luzonite Ga3AlAs4 (P-43m); r2SCAN+rVV10; crystal elongation from the Wulff construction 1; particle flatness (Wulff model) 1; area-weighted mean surface energy from the Wulff construction 0.90 J m-2; formation energy of a 5 nm nanoparticle -0.313 eV/atom; Wadell sphericity of the Wulff polyhedron 0.92
HfC (P63/mmc); r²SCAN; crystal elongation from the Wulff construction 1; particle flatness (Wulff model) 1.05; fractional area of the dominant set of symmetry-equivalent faces on the Wulff polyhedron 38 %; area-weighted mean surface energy from the Wulff construction 1.96 J m-2; formation energy of a 5 nm nanoparticle -0.580 eV/atom; Wadell sphericity of the Wulff polyhedron 0.86 [experiment: HfC (phase not stated): mean surface energy 2.13 J/m² (1723 K, multiphase equilibrium)]
cesium mercury tin sulfide Cs2HgSnS4 (No. 61); r2SCAN+rVV10; crystal elongation from the Wulff construction 1.01; particle flatness (Wulff model) 1.08; fractional area of the dominant set of symmetry-equivalent faces on the Wulff polyhedron 33 %; area-weighted mean surface energy from the Wulff construction 0.21 J m-2; formation energy of a 5 nm nanoparticle -0.816 eV/atom
strontium tantalum oxide Sr5Ta6O20 (No. 2); r2SCAN+rVV10; crystal elongation from the Wulff construction 1.09; particle flatness (Wulff model) 1.86; fractional area of the dominant set of symmetry-equivalent faces on the Wulff polyhedron 40 %; area-weighted mean surface energy from the Wulff construction 1.05 J m-2; formation energy of a 5 nm nanoparticle -3.224 eV/atom; Wadell sphericity of the Wulff polyhedron 0.84
K3Ba2La3Pt4Zn4C12 (No. 156); r2SCAN+rVV10; crystal elongation from the Wulff construction 1; particle flatness (Wulff model) 6.64; fractional area of the dominant set of symmetry-equivalent faces on the Wulff polyhedron 77 %; area-weighted mean surface energy from the Wulff construction 0.45 J m-2; formation energy of a 5 nm nanoparticle -0.281 eV/atom; Wadell sphericity of the Wulff polyhedron 0.54
barium silver carbide Ba5Ag6C32 (No. 164); r2SCAN+rVV10; crystal elongation from the Wulff construction 1; particle flatness (Wulff model) 8.92; fractional area of the dominant set of symmetry-equivalent faces on the Wulff polyhedron 83 %; area-weighted mean surface energy from the Wulff construction 0.55 J m-2; Wadell sphericity of the Wulff polyhedron 0.46
NaIn7Sb7 (P3m1); r2SCAN+rVV10; crystal elongation from the Wulff construction 1; particle flatness (Wulff model) 1.5; fractional area of the dominant set of symmetry-equivalent faces on the Wulff polyhedron 55 %; area-weighted mean surface energy from the Wulff construction 0.44 J m-2; formation energy of a 5 nm nanoparticle -0.090 eV/atom; Wadell sphericity of the Wulff polyhedron 0.82
Zr5TlB8Bi (No. 187); r2SCAN+rVV10; crystal elongation from the Wulff construction 1; particle flatness (Wulff model) 7.49; fractional area of the dominant set of symmetry-equivalent faces on the Wulff polyhedron 78 %; area-weighted mean surface energy from the Wulff construction 0.80 J m-2
barium ruthenium oxide Ba5Ru2O10 (No. 194); r²SCAN; crystal elongation from the Wulff construction 1.15; particle flatness (Wulff model) 1; fractional area of the dominant set of symmetry-equivalent faces on the Wulff polyhedron 74 %; area-weighted mean surface energy from the Wulff construction 0.68 J m-2; formation energy of a 5 nm nanoparticle -2.257 eV/atom; Wadell sphericity of the Wulff polyhedron 0.91
gallium titanium nitride GaTi8N4 (No. 87); r²SCAN; crystal elongation from the Wulff construction 1.09; particle flatness (Wulff model) 1; fractional area of the dominant set of symmetry-equivalent faces on the Wulff polyhedron 32 %; area-weighted mean surface energy from the Wulff construction 2.20 J m-2; formation energy of a 5 nm nanoparticle -1.167 eV/atom; Wadell sphericity of the Wulff polyhedron 0.95
manganese carbide Mn3C2 (No. 167); r²SCAN; crystal elongation from the Wulff construction 1.06; particle flatness (Wulff model) 1; fractional area of the dominant set of symmetry-equivalent faces on the Wulff polyhedron 41 %; area-weighted mean surface energy from the Wulff construction 1.88 J m-2; formation energy of a 5 nm nanoparticle 0.135 eV/atom; Wadell sphericity of the Wulff polyhedron 0.94
PbWTe3 (P-1); r2SCAN+rVV10; crystal elongation from the Wulff construction 1.16; particle flatness (Wulff model) 2.6; fractional area of the dominant set of symmetry-equivalent faces on the Wulff polyhedron 60 %; area-weighted mean surface energy from the Wulff construction 0.31 J m-2; formation energy of a 5 nm nanoparticle -0.138 eV/atom
barium zirconium phosphide BaZrP2 (No. 194); r²SCAN (remark: with most of the surface rearranged); crystal elongation from the Wulff construction 1.53; particle flatness (Wulff model) 1; fractional area of the dominant set of symmetry-equivalent faces on the Wulff polyhedron 97 %; area-weighted mean surface energy from the Wulff construction 0.62 J m-2; formation energy of a 5 nm nanoparticle -1.235 eV/atom; Wadell sphericity of the Wulff polyhedron 0.88
scandium germanide Sc13Ge16 (No. 63); r²SCAN; crystal elongation from the Wulff construction 1.07; particle flatness (Wulff model) 1.1; area-weighted mean surface energy from the Wulff construction 1.09 J m-2; formation energy of a 5 nm nanoparticle -0.608 eV/atom; Wadell sphericity of the Wulff polyhedron 0.86
tantalum germanide Ta3Ge (No. 86); r2SCAN+rVV10; crystal elongation from the Wulff construction 1.1; particle flatness (Wulff model) 1; fractional area of the dominant set of symmetry-equivalent faces on the Wulff polyhedron 37 %; area-weighted mean surface energy from the Wulff construction 2.71 J m-2; formation energy of a 5 nm nanoparticle 0.022 eV/atom; Wadell sphericity of the Wulff polyhedron 0.95
Ti4BN2 (Cmcm); r2SCAN+rVV10; crystal elongation from the Wulff construction 1.07; particle flatness (Wulff model) 1.04; fractional area of the dominant set of symmetry-equivalent faces on the Wulff polyhedron 49 %; area-weighted mean surface energy from the Wulff construction 2.60 J m-2; formation energy of a 5 nm nanoparticle -1.248 eV/atom; Wadell sphericity of the Wulff polyhedron 0.90
nickel tantalum oxide Ni4Ta2O9 (No. 165); r2SCAN+U; crystal elongation from the Wulff construction 1.04; particle flatness (Wulff model) 1; fractional area of the dominant set of symmetry-equivalent faces on the Wulff polyhedron 41 %; area-weighted mean surface energy from the Wulff construction 1.23 J m-2; formation energy of a 5 nm nanoparticle -2.046 eV/atom; Wadell sphericity of the Wulff polyhedron 0.92
NaHf3Zr6Al6C12Bi2 (No. 166); r²SCAN; crystal elongation from the Wulff construction 1; particle flatness (Wulff model) 5.8; fractional area of the dominant set of symmetry-equivalent faces on the Wulff polyhedron 76 %; area-weighted mean surface energy from the Wulff construction 0.68 J m-2; formation energy of a 5 nm nanoparticle -0.577 eV/atom
potassium zirconium selenide KZr2Se4 (No. 62); r2SCAN+rVV10; crystal elongation from the Wulff construction 1.2; particle flatness (Wulff model) 1.1; fractional area of the dominant set of symmetry-equivalent faces on the Wulff polyhedron 36 %; area-weighted mean surface energy from the Wulff construction 0.57 J m-2; formation energy of a 5 nm nanoparticle -1.480 eV/atom; Wadell sphericity of the Wulff polyhedron 0.91
ScGe2 (Cmcm); r2SCAN+rVV10 (remark: with most of the surface rearranged); crystal elongation from the Wulff construction 1.09; particle flatness (Wulff model) 1.01; fractional area of the dominant set of symmetry-equivalent faces on the Wulff polyhedron 43 %; area-weighted mean surface energy from the Wulff construction 1.26 J m-2; formation energy of a 5 nm nanoparticle -0.430 eV/atom; Wadell sphericity of the Wulff polyhedron 0.95
ordered Na0.5Li0.5Ga2 (No. 71); r2SCAN+rVV10; crystal elongation from the Wulff construction 1.04; particle flatness (Wulff model) 1.25; fractional area of the dominant set of symmetry-equivalent faces on the Wulff polyhedron 23 %; area-weighted mean surface energy from the Wulff construction 0.73 J m-2; formation energy of a 5 nm nanoparticle -0.097 eV/atom; Wadell sphericity of the Wulff polyhedron 0.95
RbKHf6Ti9C12O6 (No. 188); r²SCAN (remark: with most of the surface rearranged); crystal elongation from the Wulff construction 1; particle flatness (Wulff model) 6.23; fractional area of the dominant set of symmetry-equivalent faces on the Wulff polyhedron 77 %; area-weighted mean surface energy from the Wulff construction 0.89 J m-2; formation energy of a 5 nm nanoparticle -1.494 eV/atom; Wadell sphericity of the Wulff polyhedron 0.56
CsRbSiTe3 (P2/m); r2SCAN+rVV10; crystal elongation from the Wulff construction 1.15; particle flatness (Wulff model) 1.21; fractional area of the dominant set of symmetry-equivalent faces on the Wulff polyhedron 44 %; area-weighted mean surface energy from the Wulff construction 0.20 J m-2; formation energy of a 5 nm nanoparticle -0.746 eV/atom; Wadell sphericity of the Wulff polyhedron 0.90
Pb2Sc14N10S3 (P-6m2); r²SCAN; crystal elongation from the Wulff construction 1; fractional area of the dominant set of symmetry-equivalent faces on the Wulff polyhedron 97 %